crystal  symmetry  functional  remark  energy of formation [eV/atom]
Ta2GaC  R3m  vdW-DF2  -  -0.40
GaTaO4  C2/m  MACE-MPA-0 (machine-learned potential)  -  -2.60
AuPS2  Cm  r2SCAN+D4  -  -0.21
AlGa2SbO7  Cm  r2SCAN+D3(BJ)  doubtful: it includes the strain energy of another functional's geometry  -2.02
tungsten molybdenum tin germanide (W3Mo3SnGe)  R3  PBEsol  -  0.07
niobium tungsten molybdenum boride (NbW2MoB4)  Amm2  PBEsol  -  -0.58
Al3Se2S2  C2/m  SG4  -  -0.80
Cd4HgTe5  R3m  r²SCAN  -  -0.49
intermetallic ZrTiTa4Mo6  C2/m  r²SCAN  -  -0.10
As2Te5  Fdd2  optPBE-vdW  doubtful: it relaxed to a cell whose proportions differ from the given one's by over 8%  0.11
Na2BiOF5  I4mm  HSE06  -  -2.03
TiCu3  Fm-3m  LDA  -  -0.08
ordered NiGa0.5Al0.5  P4/mmm  PBEsol  -  -0.55
rhodium nickel copper silicide (RhNiCuSi)  F-43m  r²SCAN  -  -0.42
intermetallic VZn2Al  P4/mmm  r2SCAN+SOC  -  -0.19
Rb2NaAsBr2Cl4  I4/mmm  r2SCAN+rVV10  -  -1.66
intermetallic ScPdPtSn  F-43m  PBEsol  -  -0.94
rubidium indium sulfide (RbInS2)  I-4m2  WC  doubtful: it includes the strain energy of another functional's geometry  -0.92
NbTeS4  C2/m  HSE06+D3(BJ)  -  -0.53
intermetallic Mg6IrPd2  P-3m1  AM05  -  -0.34
intermetallic MoPt2  Fd-3m  r2SCAN-L  -  0.20
CsAuTe  Cmcm  BEEF-vdW  -  -0.76
ordered Cs0.5K0.5S  Imm2  rMS-RPBEl  -  -0.93
Na2InAlSe3S  P1  r2SCAN+SOC  -  -1.15